DFT results

vacuum-separated Hf$_{0.5}$Zr$_{0.5}$O$_{2}$ (100) slab containing 6 cation planes and constructed from the nonpolar orthorhombic structure (space group Pbcn), indexed on a 4.9 × 5.7 × 5.2 Å cell, Hf and Zr in alternate planes, at -1.5% biaxial strain, bare | r2SCAN+rVV10 (remark: not checked against measurements; it may have no barrier to the lower form; only metastable) | mean bond length of O bound to 2 cations (at the face with the higher vacuum level): 1.99 Å | mean Bader charge of O bound to 2 cations (at the face with the higher vacuum level): -1.25 e
slab model of the monoclinic ZrO$_{2}$ (111) surface (P21/c, free-standing, 5 cation layers), with 1 H2O taken up on each face per 49 Å² cell | r2SCAN+rVV10 (remark: not checked against measurements) | mean bond length of O bound to 2 cations (at the surface): 2.03 Å | mean Bader charge of O bound to 2 cations (at the surface): -1.28 e | mean bond length of O bound to 3 cations (at the surface): 2.15 Å | mean Bader charge of O bound to 3 cations (at the surface): -1.33 e | mean bond length of O bound to 4 cations (at the surface): 2.21 Å | mean Bader charge of O bound to 4 cations (at the surface): -1.35 e
free-standing (001) slab of polar orthorhombic (Pca21) HfO$_{2}$ with 6 cation layers, polar axis c, with 1 × (F⁻ added on the positive face and H⁺ added on the negative face) per 26 Å² cell | r2SCAN+rVV10 (remark: not checked against measurements) | mean bond length of O bound to 2 cations (at the polarization's negative face): 2.00 Å | mean Bader charge of O bound to 2 cations (at the polarization's negative face): -1.25 e | mean bond length of O bound to 3 cations (at the polarization's negative face): 2.16 Å | mean Bader charge of O bound to 3 cations (at the polarization's negative face): -1.35 e | mean bond length of OH bound to 2 cations (at the polarization's negative face): 2.16 Å | mean Bader charge of OH bound to 2 cations (at the polarization's negative face): -0.68 e